First-principles data

Mg6VH16 (Fm-3m) was studied in r²SCAN, where its mean Bader basin volume (Mg) equals 5.5 Å³, its mean Bader basin volume (V) equals 9.7 Å³ and its mean Bader basin volume (H) equals 10.1 Å³.
AuP3 (Pmmn) was studied in r²SCAN, where its states at the Fermi level per eV per atom of its element (Au 5d) equals 0.093 and its states at the Fermi level per eV per atom of its element (P 3p) equals 0.19.